## aluminum nitride AlN (P63mc), recoiling N atom, wurtzite structure, bonded to 4 Al, 192-atom cell at 0 K, kicked about 3° off the line of one of its bonds, towards that neighbour, 3° from pointing at a bonded neighbour, 71° from the c axis, on a line that passes 0.1 Å from the Al atom 1.9 Å ahead, one trajectory after a recoil of 39.1 eV
r2SCAN molecular dynamics results
distance of the struck atom from its site (at 293.92 fs): 0.13 Å

## Ge (Fd-3m), recoiling Ge atom, bonded to 4 Ge, 144-atom cell at 0 K, kicked along [-0.04 -0.73 1], 35° from pointing at a bonded neighbour, on a line that passes 0.6 Å from the Ge atom 4.0 Å ahead, one trajectory after a recoil of 51.4 eV
r2SCAN molecular dynamics results
distance of the struck atom from its site (at 5.82 fs): 0.67 Å
distance of the struck atom from its site (at 7.82 fs): 0.90 Å
distance of the struck atom from its site (at 12.02 fs): 1.34 Å
distance of the struck atom from its site (at 17.64 fs): 1.89 Å
distance of the struck atom from its site (at 25.89 fs): 2.64 Å
distance of the struck atom from its site (at 39.91 fs): 3.47 Å

## tungsten sulfide WS2, recoiling S atom, 2H polytype, bonded to 3 W, 150-atom cell at 0 K, at r2SCAN+rVV10's lattice, kicked about 3° off the line of one of its bonds, towards that neighbour, 3° from pointing at a bonded neighbour, 47° from the c axis, on a line that passes 0.1 Å from the W atom 2.4 Å ahead, one trajectory after a recoil of 17.2 eV
r2SCAN molecular dynamics results
distance of the struck atom from its site (at 4.48 fs): 0.45 Å
distance of the struck atom from its site (at 5.68 fs): 0.56 Å
distance of the struck atom from its site (at 8.42 fs): 0.77 Å
distance of the struck atom from its site (at 11.9 fs): 0.88 Å
distance of the struck atom from its site (at 17.38 fs): 0.67 Å
distance of the struck atom from its site (at 26.62 fs): 0.10 Å

## Si3N4, recoiling N atom, β-Si3N4 structure, off the threefold axes, bonded to 3 Si, 182-atom cell at 0 K, kicked along [0.1 -0.05 -0.05 1], 38° from pointing at a bonded neighbour, on a line that passes 1.1 Å from the Si atom 1.4 Å ahead, one trajectory after a recoil of 20.6 eV
r2SCAN molecular dynamics results
distance of the struck atom from its site (at 2.72 fs): 0.45 Å
distance of the struck atom from its site (at 3.45 fs): 0.56 Å
distance of the struck atom from its site (at 5.06 fs): 0.77 Å
distance of the struck atom from its site (at 7.81 fs): 1.07 Å
distance of the struck atom from its site (at 11.77 fs): 1.45 Å
distance of the struck atom from its site (at 18.28 fs): 1.92 Å

## SiC (F-43m), recoiling C atom, bonded to 4 Si, 184-atom cell at 0 K, kicked along [0.17 -1 0.01], 48° from pointing at a bonded neighbour, on a line that passes 0.7 Å from the C atom 4.3 Å ahead, one trajectory after a recoil of 20.6 eV
r2SCAN molecular dynamics results
distance of the struck atom from its site (at 25.39 fs): 2.61 Å
distance of the struck atom from its site (at 35.58 fs): 2.77 Å
distance of the struck atom from its site (at 54.04 fs): 3.01 Å
distance of the struck atom from its site (at 81.94 fs): 3.14 Å
distance of the struck atom from its site (at 120.74 fs): 3.49 Å
distance of the struck atom from its site (at 180.21 fs): 3.80 Å

## SiGe (F-43m), recoiling Si atom, bonded to 4 Ge, 144-atom cell at 0 K, kicked about 3° off [110], 38° from pointing at a bonded neighbour, on a line that passes 0.2 Å from the Si atom 3.9 Å ahead, one trajectory after a recoil of 20.6 eV
r2SCAN molecular dynamics results
distance of the struck atom from its site (at 3.81 fs): 0.45 Å
distance of the struck atom from its site (at 4.79 fs): 0.56 Å
distance of the struck atom from its site (at 7.86 fs): 0.89 Å
distance of the struck atom from its site (at 11.23 fs): 1.22 Å
distance of the struck atom from its site (at 17.22 fs): 1.74 Å
distance of the struck atom from its site (at 24.49 fs): 2.35 Å

## molybdenum sulfide MoS2, recoiling S atom, 2H polytype, bonded to 3 Mo, 150-atom cell at 0 K, at r2SCAN+rVV10's lattice, kicked about 3° off [000-1], 128° from pointing at a bonded neighbour, on a line that passes 0.2 Å from the Mo atom 4.7 Å ahead, one trajectory after a recoil of 8.29 eV
r2SCAN molecular dynamics results
distance of the struck atom from its site (at 4.52 fs): 0.32 Å
distance of the struck atom from its site (at 6.17 fs): 0.43 Å
distance of the struck atom from its site (at 7.87 fs): 0.54 Å
distance of the struck atom from its site (at 11.47 fs): 0.76 Å
distance of the struck atom from its site (at 17.52 fs): 1.09 Å
distance of the struck atom from its site (at 27.79 fs): 1.52 Å

## C (Fd-3m), recoiling C atom, bonded to 4 C, 184-atom cell at 0 K, kicked along [-1 -0.52 -0.09], 43° from pointing at a bonded neighbour, on a line that passes 0.8 Å from the C atom 2.4 Å ahead, one trajectory after a recoil of 39.1 eV
r2SCAN molecular dynamics results
distance of the struck atom from its site (at 271.33 fs): 2.09 Å

## aluminum oxide Al2O3, recoiling O atom, corundum structure, bonded to 4 Al, 190-atom cell at 0 K, kicked about 3° off [10-10], 39° from pointing at a bonded neighbour, on a line that passes 0.2 Å from the O atom 2.9 Å ahead, one trajectory after a recoil of 56.3 eV
r2SCAN molecular dynamics results
distance of the struck atom from its site (at 2.59 fs): 0.67 Å
distance of the struck atom from its site (at 3.91 fs): 0.98 Å
distance of the struck atom from its site (at 5.78 fs): 1.40 Å
distance of the struck atom from its site (at 8.32 fs): 1.92 Å
distance of the struck atom from its site (at 12.29 fs): 2.56 Å
distance of the struck atom from its site (at 18.98 fs): 3.31 Å

## hafnium oxide HfO2, recoiling O atom, monoclinic baddeleyite structure, axes a < b < c, β = 99°, bonded to 3 Hf, 192-atom cell at 0 K, kicked about 3° off the line of one of its bonds, away from that neighbour, 33° from pointing at a bonded neighbour, 112° from the c axis, on a line that passes 1.0 Å from the O atom 2.3 Å ahead, one trajectory after a recoil of 29.7 eV
r2SCAN molecular dynamics results
distance of the struck atom from its site (at 28.08 fs): 2.65 Å
distance of the struck atom from its site (at 41.54 fs): 3.41 Å
distance of the struck atom from its site (at 63.54 fs): 3.78 Å
distance of the struck atom from its site (at 93.88 fs): 3.86 Å
distance of the struck atom from its site (at 139.16 fs): 3.95 Å
distance of the struck atom from its site (at 207.87 fs): 3.71 Å

## MgO (Fm-3m), recoiling Mg atom, bonded to 6 O, 184-atom cell at 0 K, kicked about 3° off [100], 3° from pointing at a bonded neighbour, on a line that passes 0.1 Å from the O atom 2.1 Å ahead, one trajectory after a recoil of 117 eV
r2SCAN molecular dynamics results
distance of the struck atom from its site (at 3.33 fs): 0.99 Å
distance of the struck atom from its site (at 4.49 fs): 1.28 Å
distance of the struck atom from its site (at 6.68 fs): 1.59 Å
distance of the struck atom from its site (at 10.02 fs): 1.79 Å
distance of the struck atom from its site (at 15.38 fs): 2.02 Å
distance of the struck atom from its site (at 22.8 fs): 2.25 Å

## SiO2, recoiling Si atom, α-quartz structure, bonded to 4 O, 180-atom cell at 0 K, kicked along [-0.76 1 -0.24 0.7], 9° from pointing at a bonded neighbour, on a line that passes 0.2 Å from the O atom 1.6 Å ahead, one trajectory after a recoil of 29.7 eV
r2SCAN molecular dynamics results
distance of the struck atom from its site (at 37.07 fs): 0.79 Å
distance of the struck atom from its site (at 56.87 fs): 0.75 Å
distance of the struck atom from its site (at 82.84 fs): 0.51 Å
distance of the struck atom from its site (at 123.93 fs): 0.46 Å
distance of the struck atom from its site (at 185.37 fs): 1.07 Å
distance of the struck atom from its site (at 278.12 fs): 0.63 Å

## Si (Fd-3m), recoiling Si atom, bonded to 4 Si, 144-atom cell at 0 K, kicked along [-1 -0.32 -0.49], 54° from pointing at a bonded neighbour, on a line that passes 0.6 Å from the Si atom 4.5 Å ahead, one trajectory after a recoil of 15.7 eV
r2SCAN molecular dynamics results
distance of the struck atom from its site (at 38.01 fs): 2.95 Å
distance of the struck atom from its site (at 56.5 fs): 3.34 Å
distance of the struck atom from its site (at 83.99 fs): 3.78 Å

## gallium arsenide GaAs (F-43m), recoiling As atom, bonded to 4 Ga, 144-atom cell at 0 K, kicked about 3° off [-1-1-1], 3° from pointing at a bonded neighbour, on a line that passes 0.1 Å from the Ga atom 2.5 Å ahead, one trajectory after a recoil of 10.9 eV
r2SCAN molecular dynamics results
distance of the struck atom from its site (at 7.31 fs): 0.38 Å
distance of the struck atom from its site (at 9.56 fs): 0.49 Å
distance of the struck atom from its site (at 11.94 fs): 0.60 Å
distance of the struck atom from its site (at 17.64 fs): 0.80 Å
distance of the struck atom from its site (at 27.71 fs): 0.92 Å
distance of the struck atom from its site (at 40.23 fs): 0.83 Å